* rhombohedral AuInO2 in R-3m: r2SCAN bandgap (r2SCAN, SOC not included) 0.27 eV
* triclinic C18H18N4O10S2 in P-1: r2SCAN bandgap (r2SCAN, SOC not included) 2.51 eV
* trigonal LiCeCuP2 in P3m1: r2SCAN bandgap (r2SCAN, SOC not included) 0.55 eV
* CsZnPdF5 in Imma: r2SCAN bandgap (r2SCAN, SOC not included) 1.08 eV